GLLB-SC run on BaSrTi2O6 [I4mm], +1.5% uniaxial strain along [100] finished: electron band mass = 0.79 m_0
PBEsol run on Ca2VGeO6 [P4/mmm, No. 123] finished: DOS near EF (about ±0.2 eV) = 0.190 states/eV per atom, spin polarization near the Fermi level = 82.65 %, largest single-site spin moment (m_max) = 0.747 μB